DFT results

Ba2NiTeO6 in No. 166
functional: r²SCAN
D_calc: 6.63 g/cm^3
signed distance to the hull of all other phases (positive above): -48 meV/atom
cohesive energy E_c: 4.92 eV atom⁻¹

NaCuFe2S4 in No. 82
functional: r²SCAN
D_calc: 3.38 g/cm^3
signed distance to the hull of all other phases (positive above): 39 meV/atom
cohesive energy E_c: 3.95 eV atom⁻¹

LiSrAs in No. 187
functional: r²SCAN
D_calc: 3.89 g/cm^3
cohesive energy E_c: 3.20 eV atom⁻¹

AgCrF7 in No. 74
functional: r²SCAN+U
D_calc: 3.60 g/cm^3
signed distance to the hull of all other phases (positive above): 15 meV/atom

Rb3AgCl2 in No. 189
functional: PBE
D_calc: 2.94 g/cm^3
signed distance to the hull of all other phases (positive above): 67 meV/atom
cohesive energy E_c: 2.54 eV atom⁻¹

NaLa2(CO3)3F in No. 187
functional: r²SCAN+rVV10
D_calc: 4.31 g/cm^3
signed distance to the hull of all other phases (positive above): -5 meV/atom
cohesive energy E_c: 6.30 eV atom⁻¹

MnI2 (manganese iodide) in No. 166
functional: r²SCAN+rVV10
D_calc: 5.11 g/cm^3
signed distance to the hull of all other phases (positive above): -312 meV/atom
cohesive energy E_c: 2.93 eV atom⁻¹
expt.: MnI2 (CdI2 type, P-3m1): cohesive energy 175 kcal/mol, or 2.53 eV per atom; MnI2 (P-3m1): density 5 g/cm³ (given as specific gravity)

TiTa2O6 in P42/mnm
functional: PBE
D_calc: 7.94 g/cm^3
signed distance to the hull of all other phases (positive above): 26 meV/atom
cohesive energy E_c: 7.24 eV atom⁻¹
N(E_F): 0.33 per eV per atom

Sr4CuO5 in No. 11
functional: r²SCAN
D_calc: 5.08 g/cm^3
signed distance to the hull of all other phases (positive above): 115 meV/atom
cohesive energy E_c: 4.99 eV atom⁻¹

GaAlTe2 in No. 8
functional: r²SCAN+D4
D_calc: 4.67 g/cm^3
signed distance to the hull of all other phases (positive above): -6 meV/atom

MgCrO4 (magnesium chromate) in No. 63
functional: r²SCAN
D_calc: 3.22 g/cm^3
signed distance to the hull of all other phases (positive above): -82 meV/atom
cohesive energy E_c: 5.04 eV atom⁻¹

CuMnF6 in No. 2
functional: PBE
D_calc: 3.87 g/cm^3
signed distance to the hull of all other phases (positive above): -38 meV/atom
cohesive energy E_c: 3.82 eV atom⁻¹
N(E_F): 0.20 per eV per atom

Ti2Ni2GeSi in Pmc21
functional: r²SCAN
D_calc: 6.51 g/cm^3
signed distance to the hull of all other phases (positive above): 23 meV/atom
cohesive energy E_c: 5.32 eV atom⁻¹
N(E_F): 0.12 per eV per atom

Sr2BC2N2(CN) in No. 8
functional: r²SCAN
D_calc: 2.91 g/cm^3
signed distance to the hull of all other phases (positive above): 465 meV/atom
cohesive energy E_c: 5.62 eV atom⁻¹

Re4AsP3 in No. 146
functional: r²SCAN
D_calc: 12.99 g/cm^3
signed distance to the hull of all other phases (positive above): 147 meV/atom
cohesive energy E_c: 5.58 eV atom⁻¹

Chevrel-phase lead molybdenum sulfide
functional: PBE
D_calc: 5.98 g/cm^3
signed distance to the hull of all other phases (positive above): 27 meV/atom
cohesive energy E_c: 5.04 eV atom⁻¹
N(E_F): 0.77 per eV per atom
expt.: density 6.18 g/cm³ (Chevrel)